We ran r²SCAN on Al1 In1 N2 (P-6m2, No. 187) (under an applied pressure of 16 GPa) and found that its a-axis lattice constant is 3.486 Å, its unit-cell edge length c is 4.437 Å, its mass density is 6.037 g/cm3, its mean nearest-neighbor separation is 2.013 Å, its shortest In nearest-neighbour distance is 2.013 Å and its longest center-to-vertex distance in the In coordination polyhedron is 2.013 Å.

We ran rev-vdW-DF2 on Mo2 S1 Te3 (P-3m1, No. 164) ((0001)-plane biaxial strain: -2.25%) and found that its a-axis lattice constant is 3.362 Å, its unit-cell edge length c is 27.59 Å, its mass density is 7.461 g/cm3, its mean nearest-neighbor separation is 2.620 Å, its shortest Mo nearest-neighbour distance is 2.439 Å and its longest center-to-vertex distance in the Mo coordination polyhedron is 2.721 Å.

When In1 La1 Sb1 (I4_1md, No. 109) (under an applied pressure of 0.5 GPa) is calculated with PBE, the a-axis lattice constant is 4.334 Å, the unit-cell edge length c is 19.96 Å, the mass density is 6.652 g/cm3, the mean nearest-neighbor separation is 3.053 Å, the shortest In nearest-neighbour distance is 2.919 Å and the longest center-to-vertex distance in the In coordination polyhedron is 3.034 Å.

We ran PBE+U on O15 Pb5 V4 Zr1 (Pmm2, No. 25) and found that its a-axis lattice constant is 3.895 Å, its unit-cell edge length b is 19.29 Å and its unit-cell edge length c is 4.898 Å.